Q: What does DD-PBE0 on HSE06 geometries give for Mn on Ga's site next to a vacancy of Ga in wurtzite GaN (P63mc) (charge -3, spin 2, about Cs symmetry, nucleus: Ga with 4 N at 1.87 to 1.97 Å, 3.14 Å from the atom with the most spin, mean of 2 alike) (remark: may be spin-contaminated; the isotropic part lacks core polarization)?
A: The A<sub>iso</sub>(⁶⁹Ga) is 40.2 MHz and the b(⁶⁹Ga) (axial hf term, A∥ = a + 2b) is 1.77 MHz.